{"compound": "Si: the Si(001) surface with 1 Ge, 4 O and 1 H added, and 1 Si removed, structure 83ded9", "method": "PBEsol", "energy from the start [eV]": -0.66}